First-principles data

* CdIn4P4Se (R3m), [1-100], [11-20] shear strain component = +2.4%: HSE06 calculated band gap 1.1 eV
* As2Se3 (C2/m), uniaxial strain ε = -1% along [010]: rev-vdW-DF2 calculated band gap 0.6 eV [expt.: unstrained As2Se3 (amorphous): optical gap = 1.8 eV (300 K, optical absorption)]
* Li2CdSnBr6 (R3): GGA-PBEsol calculated band gap 2.4 eV
* Ti2Hf3WC3 (P3m1): HSE06 calculated band gap 0.0 eV